Simulation summary

| crystal | space group | functional | V/N [Å³ per atom] |
|---|---|---|---|
| Cs₄Rb₂C₃₂Te₉ | Pmm2, orthorhombic | r²SCAN+rVV10 | 20.9 |
| Rh₃In₂Al | Cmmm, orthorhombic | r²SCAN+rVV10 | 15.3 |